Calculated properties

Compound; Case; Method; Effective coordination number of O; Mean bond length of O [Å]
Hf0.75Zr0.25O2 with the monoclinic P21/c structure and 3.12% cationic substitution by Ge; stress-free, one quasi-random Hf23Zr8GeO64 cell; r²SCAN+rVV10; 3.4; 2.120
non-polar orthorhombic HfO2 (space group Pbcn) co-doped with 6.25 cat.% La and 6.25 cat.% Nb; clamped to the polar phase's (001) plane at -2% biaxial strain, in its own lowest orientation, one quasi-random Hf28La2Nb2O64 cell; r²SCAN+rVV10; 2.8; 2.081
P21/c monoclinic phase of Hf0.75Zr0.25O2 with Gd dopants at 12.5% of cation sites and charge-neutralizing O vacancies at 3.12% of sites; stress-free, one quasi-random Hf21Zr7Gd4O62 cell; r²SCAN+rVV10; 3.4; 2.139
Pca2₁ Hf0.5Zr0.5O2 with 12.5% Eu on cation sites, compensated by vacancies on 3.12% of O sites; stress-free, one quasi-random Hf14Zr14Eu4O62 cell; r²SCAN+rVV10; 3.3; 2.146